First-principles data

La4NiPt3Sn2 [Cm], -1% biaxial strain in the (010) plane by r2SCAN → lattice parameter a 8.536 Å, length of lattice vector b 7.831 Å, unit-cell parameter c 7.634 Å, theoretical density 9.739 g/cc, average nearest-neighbor distance 2.808 Å, d_min(Sn–first shell) 2.657 Å
MoCl3 [Pm-3m], at 1 GPa by r2SCAN → lattice parameter a 4.751 Å, theoretical density 3.133 g/cc, average nearest-neighbor distance 2.375 Å, d_min(Mo–first shell) 2.375 Å, largest Mo–ligand distance in the first coordination shell 2.375 Å, volume strain ε_V -1.514 %; vs experiment: MoCl3 (α, C2/m) at ambient pressure: density 3.74 g/cm³